Simulation summary

monoclinic GeHf2O8Ti [P2, no. 3]; WC (remark: doubtful: it includes the strain energy of another functional's geometry); mixing energy relative to HfTiO4 and HfGeO4 in the P2/c structure -5.763 meV atom⁻¹